formula; space group; case; theory; remark; result
V₇Pd; Im3̄m; -; r²SCAN; -; volume 13.3 Å³ per atom
2H-TaS2; P63/mmc; Cd substituting for Ta, 1 in 8; HSE06+D3(BJ); doubtful: the cells may differ in a second way, such as a distortion that only some of them made, so their differences needn't come from the stated change; density of states within about 0.4 eV of the Fermi level 0.419 states/eV per atom
ordered Hf₀.₈Zr₀.₂S₀.₈Se₁.₂; Cm; -; PET-OMat-S+D3(BJ) (machine-learned potential); without LO-TO splitting; highest zone-center phonon frequency 309 cm⁻¹
Mn₂IrRh₂PtAlGa; I2₁2₁2₁; -; r²SCAN; -; net magnetic moment 1.15 μB per atom